First-principles data

Crystal, Symmetry, System, Functional, Remark, Result
LaTaN2O, Fmm2, "sulfur on the nitrogen site (4-fold site), on 1 of 12 sublattice sites", DFT (PBEsol), -, substitution energy 0.90 eV
MnFe3Co, Imm2, "(100)-oriented surface, thickness t = 6.0 Å", DFT-LDA, doubtful, electron work function 4.50 eV
CoCrP2, P21/m, "(001)-oriented surface, thickness t = 5.8 Å", DFT (PBEsol), -, net magnetic moment μ 0.24 Bohr magnetons per atom
BaSrGe3, C2/c, "bismuth on the germanium site (site 2 of 3), on 1 of 18 sublattice sites", DFT (PBEsol), -, average DOS within approximately ±0.4 eV of the Fermi level 0.464 states/eV per atom
Heusler ScPd2Al, Fm-3m, "(110) surface, 6.7 Å film", mBEEF, -, electron work function 4.19 eV
Y4CN, Imma, "(110) surface, 7.5 Å film", DFT-LDA, doubtful: it includes the strain energy of another functional's geometry, γ_surf 1.21 J m⁻²
YNi4Sn6, I-42m, "(001) surface, 13.9 Å film", HSE12s, doubtful: it includes the strain energy of another functional's geometry, γ_surf 0.71 J m⁻²
SnSb2Te4, R-3m, "titanium on the tin site, on 1 of 4 sublattice sites", rVV10, "doubtful: the moment doesn't fit the electron count, so bands are partly filled on this k-mesh", total magnetic moment per cell 1.687 μ_B; largest single-site spin moment (m_max) 1.197 μ_B